{"formula": "As2Se3", "sg": "R-3m", "observed": "As2Se3 (phase not stated): formation enthalpy = -102.6 kJ/mol", "xc": "vdW-DF-cx", "E_form [eV per atom]": -0.13}
{"formula": "gamma-TiAl", "sg": "P4/mmm", "case": "(101) surface", "xc": "r²SCAN", "electron work function [eV]": 4.36}
{"formula": "Lu6Mn23", "sg": "Fm-3m", "observed": "saturation moment per atom = 0.317 μB", "xc": "r²SCAN", "magnetic moment [Bohr magnetons per atom]": 1.19}
{"formula": "cubic beryllium nitride", "xc": "derived from DFT (r2SCAN)", "band gap of the r2SCAN starting point for G0W0 [eV]": 3.99}
{"formula": "Ca5Mn3O24Ti5Y3", "sg": "P1", "xc": "r2SCAN with spin-orbit coupling in second variation", "remark": "hardly tested for such a crystal", "MAE per unit volume K from r2SCAN [MJ/m³]": 0.22, "E_MCA per magnetic atom from r2SCAN [meV]": 0.208, "orbital magnetic moment of the most magnetic atom (r2SCAN) [μB]": -0.020}
{"formula": "RbCaAs", "sg": "P4/nmm", "xc": "r2SCAN+rVV10", "mean atomic volume [Å³ per atom]": 34.4}
{"formula": "CaCrO5P", "sg": "C2/c", "xc": "r2SCAN+U", "mean atomic volume [Å³ per atom]": 11.2}
{"formula": "arsenic pentasulfide", "sg": "P-1", "xc": "r²SCAN", "density ρ [g/cc]": 2.39, "E_hull (compound itself excluded from the hull) [meV/atom]": 89, "atomization energy per atom [eV per atom]": 2.96}
{"formula": "ThSi2", "sg": "P6/mmm", "xc": "r²SCAN", "bulk modulus K [GPa]": 114}
{"formula": "Sr4Sn3O10", "sg": "Cmce", "xc": "r2SCANh", "computed smallest direct gap [eV]": 4.36, "density ρ [g/cc]": 5.591}
{"formula": "NaAcS2", "sg": "I41/amd", "xc": "HSE06", "computed smallest direct gap [eV]": 3.67}
{"formula": "GeNb2Ni3", "sg": "P63/mmc", "xc": "revTPSS", "remark": "the magnetic order is undecided", "largest atom-resolved magnetic moment [μB]": 0.34, "Js [T]": 0.286, "absolute DOS spin polarization at EF [%]": 7, "ferromagnetic stabilization energy relative to the lowest competing magnetic order [meV per magnetic atom]": 2}